Simulation summary

HfV2Co [R-3m]; r2SCAN; theoretical band gap: 0.0 eV